First-principles data

Formula & Space group & Method & Remark & WN–WP mixing energy (P-6m2 endmembers as reference) [meV/atom] \\
\hline
W$_3$PN$_2$ & R32 & DFT-PBEsol & doubtful: the cell and its end members may not have kept one structure & 263.4 \\